{"compound": "Na5InSe2S2", "space_group": "P21", "system": "ε = +1% along [001], all other strain components zero", "method": "DFT (PBEsol)", "average nearest-neighbor distance ⟨dNN⟩ [Å]": 2.666, "smallest first-neighbour distance of sodium [Å]": 2.724, "maximum first-shell bond length around sodium [Å]": 3.731}
{"compound": "TaGe2Sb", "space_group": "P3m1", "system": "in the unit cell of VGe2Sb", "method": "r2SCAN+D3(BJ)", "average nearest-neighbor distance ⟨dNN⟩ [Å]": 2.632, "average distance from the Ta site to its first coordination shell [Å]": 2.710}
{"compound": "ScAlN2", "space_group": "R-3m", "system": "in the unit cell of InAlN2", "method": "DFT (PBEsol)", "average nearest-neighbor distance ⟨dNN⟩ [Å]": 2.158, "average Sc-site bond length (6 nearest neighbors) [Å]": 2.241}
{"compound": "Ga4N3As", "space_group": "Pmm2", "system": "shear strain of +0.75% between the [010] and [100] directions", "method": "DFT (PBE)", "average nearest-neighbor distance ⟨dNN⟩ [Å]": 2.052, "smallest first-neighbour distance of nitrogen [Å]": 1.977, "maximum first-shell bond length around nitrogen [Å]": 2.055}
{"compound": "W2Mo2SeTe7", "space_group": "P3m1", "system": "biaxially strained by +2% in the (0001) plane, cell otherwise fixed", "method": "rev-vdW-DF2", "average nearest-neighbor distance ⟨dNN⟩ [Å]": 2.724, "smallest first-neighbour distance of tungsten [Å]": 2.601, "maximum first-shell bond length around tungsten [Å]": 2.759}
{"compound": "NbCrCN", "space_group": "P3m1", "system": "+3% biaxial strain in the (11-20) plane, other dimensions held", "method": "DFT (PBE)", "average nearest-neighbor distance ⟨dNN⟩ [Å]": 2.135, "smallest first-neighbour distance of chromium [Å]": 2.084, "maximum first-shell bond length around chromium [Å]": 2.151}
{"compound": "Zn2SeS", "space_group": "P3m1", "system": "+2% uniaxial strain along [11-20], other dimensions held", "method": "DFT (PBEsol)", "average nearest-neighbor distance ⟨dNN⟩ [Å]": 2.370, "smallest first-neighbour distance of zinc [Å]": 2.330, "maximum first-shell bond length around zinc [Å]": 2.457}
{"compound": "MgZnGe2O6", "space_group": "R3", "system": "in the unit cell of MgZnSn2O6", "method": "DFT (PBE)", "average nearest-neighbor distance ⟨dNN⟩ [Å]": 1.994, "average Ge-site bond length (6 nearest neighbors) [Å]": 2.003}
{"compound": "RuCuAl2", "space_group": "Cmme", "system": "shear strain of +3% between the [010] and [001] directions", "method": "DFT (PBE)", "average nearest-neighbor distance ⟨dNN⟩ [Å]": 2.557, "smallest first-neighbour distance of ruthenium [Å]": 2.568, "maximum first-shell bond length around ruthenium [Å]": 3.190}
{"compound": "Ni2Cu3", "space_group": "R-3m", "system": "ε = +3% along [0001], all other strain components zero", "method": "DFT (PBEsol)", "average nearest-neighbor distance ⟨dNN⟩ [Å]": 2.481, "smallest first-neighbour distance of copper [Å]": 2.481, "maximum first-shell bond length around copper [Å]": 2.581}
{"compound": "BaSrZr2O6", "space_group": "Amm2", "system": "biaxially strained by +3% in the (100) plane, cell otherwise fixed", "method": "DFT (PBEsol)", "average nearest-neighbor distance ⟨dNN⟩ [Å]": 2.200, "smallest first-neighbour distance of oxygen [Å]": 2.070, "maximum first-shell bond length around oxygen [Å]": 2.222}
{"compound": "tungsten(IV) selenide", "system": "sheet", "method": "DFT (PBEsol)", "average nearest-neighbor distance ⟨dNN⟩ [Å]": 2.536, "thickness t measured between outermost atomic centres [Å]": 3.763, "a [Å]": 3.255, "unit-cell parameter b [Å]": 5.889, "average Se-site bond length (3 nearest neighbors) [Å]": 2.562}
{"compound": "In2GaNAs2", "space_group": "Imm2", "system": "biaxially strained by +2.4% in the (010) plane, cell otherwise fixed", "method": "DFT (PBE)", "average nearest-neighbor distance ⟨dNN⟩ [Å]": 2.322, "smallest first-neighbour distance of indium [Å]": 2.216, "maximum first-shell bond length around indium [Å]": 2.216}
{"compound": "Pt4GeV", "space_group": "P-6m2", "system": "biaxially strained by +2.4% in the (0001) plane, cell otherwise fixed", "method": "DFT (r2SCAN)", "average nearest-neighbor distance ⟨dNN⟩ [Å]": 2.614, "smallest first-neighbour distance of vanadium [Å]": 2.574, "maximum first-shell bond length around vanadium [Å]": 2.905}
{"compound": "Mo3ReS7Se", "space_group": "P3m1", "system": "biaxially strained by +2% in the (0001) plane, cell otherwise fixed", "method": "PBE+D3(BJ)", "average nearest-neighbor distance ⟨dNN⟩ [Å]": 2.419, "smallest first-neighbour distance of rhenium [Å]": 2.390, "maximum first-shell bond length around rhenium [Å]": 2.390}
{"compound": "MgZn4S4Se", "space_group": "R3m", "system": "biaxially strained by +1.5% in the (10-10) plane, cell otherwise fixed", "method": "DFT (PBEsol)", "average nearest-neighbor distance ⟨dNN⟩ [Å]": 2.366, "smallest first-neighbour distance of selenium [Å]": 2.425, "maximum first-shell bond length around selenium [Å]": 2.466}
{"compound": "PdPtZn2", "space_group": "P4/mmm", "system": "in the unit cell of PdNiZn2", "method": "DFT (PBE)", "average nearest-neighbor distance ⟨dNN⟩ [Å]": 2.582, "average Pt-site bond length (8 nearest neighbors) [Å]": 2.595}
{"compound": "ZnCdP2S6", "system": "sheet, +1% equibiaxial in-plane strain", "method": "DFT (PBE)", "average nearest-neighbor distance ⟨dNN⟩ [Å]": 2.181, "thickness t measured between outermost atomic centres [Å]": 3.302, "smallest first-neighbour distance of sulfur [Å]": 2.055, "maximum first-shell bond length around sulfur [Å]": 2.055}
{"compound": "Hf2Mo3C5", "space_group": "R-3m", "system": "biaxially strained by +3% in the (0001) plane, cell otherwise fixed", "method": "DFT (PBEsol)", "average nearest-neighbor distance ⟨dNN⟩ [Å]": 2.239, "smallest first-neighbour distance of carbon [Å]": 2.185, "maximum first-shell bond length around carbon [Å]": 2.317}
{"compound": "Sc5InN6", "space_group": "Cmmm", "system": "+4.5% shear strain between [100] and [001]", "method": "DFT (PBE)", "average nearest-neighbor distance ⟨dNN⟩ [Å]": 2.245, "smallest first-neighbour distance of indium [Å]": 2.276, "maximum first-shell bond length around indium [Å]": 2.359}
{"compound": "AISe", "space_group": "P4/nmm", "system": "biaxially strained by +3% in the (001) plane, cell otherwise fixed", "method": "DFT (PBEsol)", "average nearest-neighbor distance ⟨dNN⟩ [Å]": 2.777, "smallest first-neighbour distance of indium [Å]": 2.699, "maximum first-shell bond length around indium [Å]": 2.881}
{"compound": "InAlAsBi", "space_group": "Pmm2", "system": "shear strain of +3.6% between the [010] and [001] directions", "method": "DFT (PBEsol)", "average nearest-neighbor distance ⟨dNN⟩ [Å]": 2.605, "smallest first-neighbour distance of bismuth [Å]": 2.698, "maximum first-shell bond length around bismuth [Å]": 2.846}
{"compound": "PdPtSe2S2", "system": "sheet, +2.25% uniaxial strain along a shortest lattice vector, other dimensions held", "method": "DFT (PBEsol)", "average nearest-neighbor distance ⟨dNN⟩ [Å]": 2.286, "thickness t measured between outermost atomic centres [Å]": 1.593, "smallest first-neighbour distance of selenium [Å]": 2.391, "maximum first-shell bond length around selenium [Å]": 2.423}
{"compound": "Pb2LaNbO6", "space_group": "Fm-3m", "system": "in the unit cell of Ba2LaNbO6", "method": "DFT (PBEsol)", "average nearest-neighbor distance ⟨dNN⟩ [Å]": 2.235, "average Pb-site bond length (12 nearest neighbors) [Å]": 3.060}
{"compound": "TaNbW2O8", "space_group": "Pm", "system": "ε = +3% along [001], all other strain components zero", "method": "DFT (r2SCAN)", "average nearest-neighbor distance ⟨dNN⟩ [Å]": 2.009, "smallest first-neighbour distance of niobium [Å]": 2.048, "maximum first-shell bond length around niobium [Å]": 2.095}
{"compound": "CdSn4S2Te3", "space_group": "I4mm", "system": "on the lattice of PbSn4S2Te3", "method": "DFT (r2SCAN)", "average nearest-neighbor distance ⟨dNN⟩ [Å]": 2.862, "average Cd-site bond length (5 nearest neighbors) [Å]": 3.068}
{"compound": "FeCoNi2", "space_group": "Cm", "system": "+3% biaxial strain in the (001) plane, other dimensions held", "method": "DFT (LDA)", "average nearest-neighbor distance ⟨dNN⟩ [Å]": 2.458, "smallest first-neighbour distance of iron [Å]": 2.467, "maximum first-shell bond length around iron [Å]": 2.514}
{"compound": "W5Mo3", "space_group": "P2", "system": "+3.38% shear strain between [001] and [010]", "method": "DFT (r2SCAN)", "average nearest-neighbor distance ⟨dNN⟩ [Å]": 2.700, "smallest first-neighbour distance of molybdenum [Å]": 2.696, "maximum first-shell bond length around molybdenum [Å]": 2.783}
{"compound": "delta-MoN", "space_group": "P63mc", "system": "-3.6% biaxial strain in the (0001) plane, other dimensions held", "method": "DFT (PBE)", "average nearest-neighbor distance ⟨dNN⟩ [Å]": 2.118, "smallest first-neighbour distance of nitrogen [Å]": 2.106, "maximum first-shell bond length around nitrogen [Å]": 2.170}
{"compound": "InGaSb2", "space_group": "C222", "system": "shear strain of +3% between the [010] and [100] directions", "method": "DFT (PBEsol)", "average nearest-neighbor distance ⟨dNN⟩ [Å]": 2.874, "smallest first-neighbour distance of gallium [Å]": 2.837, "maximum first-shell bond length around gallium [Å]": 3.168}
{"compound": "SnSi3C4", "space_group": "P-43m", "system": "ε = +1% along [111], all other strain components zero", "method": "DFT (PBEsol)", "average nearest-neighbor distance ⟨dNN⟩ [Å]": 1.942, "smallest first-neighbour distance of tin [Å]": 2.108, "maximum first-shell bond length around tin [Å]": 2.115}
{"compound": "wurtzite InP", "space_group": "P63mc", "system": "+6.75% shear strain between [11-20] and [1-100]", "method": "DFT (PBE)", "average nearest-neighbor distance ⟨dNN⟩ [Å]": 2.561, "smallest first-neighbour distance of phosphorus [Å]": 2.561, "maximum first-shell bond length around phosphorus [Å]": 2.600}